{"formula": "O_3c vacancy with one Y neighbor in HfO2 under Δμ(O) = −2 eV", "xc": "VASP (PBEsol, Makov-Payne)", "remark": "Fermi level 2 eV below the conduction edge", "formation energy [eV]": 2.33}